DFT results

With r2SCAN meta-GGA, we obtain for In2Ga2AlSb5 (space group C222, no. 21) a heat of formation of -0.2 eV/atom.
Calculations on AuGaTe2 (space group R3m, no. 160) with PW91 yield a heat of formation of -0.2 eV/atom.
Calculations on MgHgCu (space group Imma) with DFT (PBEsol) (remark: doubtful: it includes the strain energy of another functional's geometry) yield a heat of formation of -0.1 eV/atom.
Calculations on MnFe2Pt4Ni5 (space group Pmm2, no. 25) with PET-OMat-S (machine-learned potential) yield a heat of formation of -0.2 eV/atom.
Calculations on IrPtCuAl3 (space group Pmmm, no. 47) with PET-OMAD-S (machine-learned potential) yield a heat of formation of -0.4 eV/atom.
With SCAN, we obtain for AgCuAl (space group Imm2, no. 44) (remark: doubtful: it includes the strain energy of another functional's geometry) a heat of formation of -0.2 eV/atom.
Calculations on WNbSe2Te2 (space group P3m1, no. 156) with optB88-vdW (remark: doubtful: it includes the strain energy of another functional's geometry) yield a heat of formation of -0.4 eV/atom.
With DFT (PBE), we obtain for Ca4ZrO6 (space group R-3c, no. 167) (remark: doubtful: it includes the strain energy of another functional's geometry) a heat of formation of -3.0 eV/atom.